We ran r2SCAN on Ga2Al2AsSb3 (R3m) (-2.25% uniaxial strain along [0001], other dimensions held) and found that its mean distance to the nearest neighbour is 2.564 Å, its shortest distance from Al to its first shell of neighbours is 2.551 Å and its longest distance from Al to its first shell of neighbours is 2.636 Å.
We ran PBE on MgO (Fm-3m) (+1.6% biaxial strain in the (111) plane, other dimensions held) and found that its mean distance to the nearest neighbour is 2.146 Å, its shortest distance from Mg to its first shell of neighbours is 2.146 Å and its longest distance from Mg to its first shell of neighbours is 2.146 Å.